Simulation summary

| crystal | space group | theory | remark | result |
|---|---|---|---|---|
| MgNiF4 | I4_1md, no. 109 | r2SCAN+U and HSE06 | signs depend on the cell's orientation | piezo coefficient d15 0.2 pC/N; piezo coefficient d31 -0.1 pC/N; piezo coefficient d33 0.0 pC/N |
| In4Sn3O12 | P1, no. 1 | r2SCAN meta-GGA | signs depend on the cell's orientation | piezo coefficient d11 -3.2 pC/N; piezo coefficient d12 1.3 pC/N; piezo coefficient d13 1.6 pC/N; piezo coefficient d14 -2.2 pC/N; piezo coefficient d15 -1.1 pC/N; piezo coefficient d16 1.9 pC/N |
| MgNb3O8 | Cm, no. 8 | PBEsol+U | signs depend on the cell's orientation | piezo coefficient d11 3.0 pC/N; piezo coefficient d12 -0.2 pC/N; piezo coefficient d13 -1.5 pC/N; piezo coefficient d15 -0.7 pC/N; piezo coefficient d24 -19.4 pC/N; piezo coefficient d26 -1.9 pC/N |
| Zr2FePtSb2 | I-42d, no. 122 | r2SCAN meta-GGA | signs depend on the cell's orientation | piezo coefficient d14 5.5 pC/N; piezo coefficient d36 11.0 pC/N |